DFT results

## InCl3 (C2/m), window: 120 400
perturbation theory for the Raman spectrum (r2SCAN, on optB86b-vdW's modes) results
differential Raman cross-section per unit volume of the most intense peak between 120 and 400 cm⁻¹: 445.3 10⁻⁹ per cm and steradian
combined scattering efficiency of all Raman peaks from 120 to 400 cm⁻¹ (longitudinal optical phonons omitted): 559.3 10⁻⁹ per cm and steradian
integrated intensity of the strongest Raman peak between 120 and 400 cm⁻¹ relative to the total above 50 cm⁻¹ (LO modes excluded): 74 %